formula & symmetry & case & functional & remark & formation energy E$_{f}$ [eV] \\
\hline
O$_{8}$PbSn$_{3}$ & Cmmm & neutral O vacancy (V$_{\mathrm{O}}$) (site 1 of 3), 24 atoms per supercell, pure elements as reference & GGA-PBEsol & - & 2.8 \\
ordered CdS$_{0.5}$Se$_{0.5}$ & P4/mmm & neutral Cd vacancy (V$_{\mathrm{Cd}}$) (next to 2 S and 4 Se), 32 atoms per supercell, pure elements as reference & PET-MAD-S 1.6 (machine-learned potential) & - & 2.3 \\
Cu$_{5}$Pt & Cmmm & neutral Cu vacancy (V$_{\mathrm{Cu}}$) (site 2 of 3), 36-atom host supercell, Pt-rich regime & PET-OMat-S (machine-learned potential) & - & 1.1 \\
CoNi$_{3}$Si$_{8}$ & Pmmm & neutral antisite Co on the Si sublattice (Co$_{\mathrm{Si}}$) (next to 4 Ni), 24 atoms per supercell, pure elements as reference & MACE-MPA-0 (machine-learned potential) & - & -0.3 \\
HfTiC2 & R-3m & neutral H interstitial, 28-atom cell, from the pure elements & r²SCAN & - & 0.7 \\
Al$_{2}$Ti & Cmmm & neutral Ti vacancy (V$_{\mathrm{Ti}}$), 36-atom host supercell, Ti-rich regime & SevenNet-l3i5 (machine-learned potential) & - & 1.9 \\
Al$_{2}$As$_{6}$GaIn$_{3}$ & P3m1 & neutral antisite Ga on the As sublattice (Ga$_{\mathrm{As}}$) (site 2 of 6), 36 atoms per supercell, pure elements as reference & GGA-PBE & doubtful: it includes the strain energy of another functional's geometry & 2.0 \\
Hf$_{2}$Se$_{6}$Zr & C2/m & neutral antisite Zr on the Hf sublattice (Zr$_{\mathrm{Hf}}$), 27 atoms per supercell, pure elements as reference & rev-vdW-DF2 & doubtful: it includes the strain energy of another functional's geometry & -0.1 \\